Simulation summary

tetragonal TbAu₂Si₂ (space group I4/mmm, tetragonal) was studied in r²SCAN (remark: 4f moments left out), where its magnetization M equals 0.00 μB/atom. Within Boltzmann equation in r2SCAN+rVV10, tetragonal InAlSb₂ (space group P4̄m2, tetragonal) is found to have a fractional contribution of intermode tunnelling to κ_ph at T = 300 K from the phonon Boltzmann equation in r2SCAN of 0.28 %, a ratio of the largest to the smallest principal lattice thermal conductivity at 300 K in r2SCAN with van der Waals interactions of 1.26, a lattice thermal conductivity along the least conductive direction at 300 K (dispersion-corrected r2SCAN) of 13.75 W m-1 K-1, a mean relative phonon linewidth at 300 K (dispersion-corrected r2SCAN) of 0.6 % and a Tr(κ_L)/3 at 300 K from DFT (r2SCAN) and the Boltzmann transport equation of 16.18 W m-1 K-1. GaAlN2 (space group P3m1) was studied in TASK, where its calculated difference between the minimum direct gap and the fundamental gap with the TASK functional equals 0.00 eV. breathing pyrochlore LiInCr₄S₈ was studied in r²SCAN, where its modulus of rigidity equals 35 GPa and its modulus of elasticity in tension equals 92 GPa. Within Meep, on r2SCAN, monoclinic La₄ZrN₅ (space group C2/m, monoclinic) is found to have an ER of the wire-grid polarizer (WGP) at 248 nm of 36.6 dB and a wire-grid transmission for the passed polarisation at 248 nm of 42 %. hexagonal TiMnSn₄ (space group P6₂22, hexagonal) was studied in r²SCAN, where its maximum atomic magnetic moment μ_max equals 3.67 μB, its J_s equals 0.27 T, its modulus of the electron spin polarization P(E_F) equals 11 % and its magnetic energy difference ΔE = E_other − E_FM (lowest-energy other order) equals 47 meV per magnetic atom. tetragonal Ag₂BeGeS₄ (space group I4̄, tetragonal) (carriers: holes) was studied in HSE06, where its minimum effective mass of holes over all directions at the HSE06 level equals 1.10 m_0, its HSE06-calculated hole mass m_h along the highest-mass direction equals 1.23 m_0, its assured valence-band density of states effective mass at the HSE06 level equals 1.21 m_0, its valence-band N_v*K* at the HSE06 level equals 1.9, its assured N_v*K* for holes (HSE06) equals 1.3 and its HSE06 minimum direct VB1–VB2 splitting near the VBM equals 0.26 eV. Sn3SiO8 (space group Immm) was studied in r²SCAN, where its modulus of rigidity equals 103 GPa and its modulus of elasticity in tension equals 266 GPa. tetragonal Ba₂Zn (space group I4/mmm, tetragonal) was studied in r²SCAN, where its clean-limit λ_L (r2SCAN, SOC-corrected where applicable) equals 68 nm, its clean-limit coherence length (r2SCAN, with any SOC correction) equals 757 nm, its product λ⟨ω²⟩ of EPC constant and mean square phonon frequency in r2SCAN, with any SOC correction equals 36 meV² and its ω_log (r2SCAN, with any SOC correction) equals 7.6 meV. Within r²SCAN, a monoclinic Fe₄AlGe(312̄) slab (space group C2/m, monoclinic) is found to have an E_surf of 1.62 J/m^2. stannite Cu2ZnSiTe4 (space group I-42m) was studied in r2SCANh, where its magnetization M equals 0.00 μB/atom. half-Heusler TiPtSn (space group F-43m) was studied in r²SCAN, where its κ_L along the highest-κ direction at 300 K (r2SCAN, BTE) equals 18.57 W m-1 K-1. Sr2AgAl3 (space group Cm) was studied in r²SCAN, where its mean atomic volume equals 25.3 Å³ per atom. Ca2Ru3Ir2B4 (space group Fmmm) was studied in r²SCAN, where its magnetization M equals 0.00 μB/atom. a hexagonal Ba₂Zn₂Sb₂O(0001) slab (space group P6₃/mmc, hexagonal) was studied in r2SCAN+rVV10, where its E_surf equals 0.67 J/m^2. Within r²SCAN, a rhombohedral Mn₃Co₄Ge(0001) slab (space group R3̄m, rhombohedral) is found to have an E_surf of 2.23 J/m^2.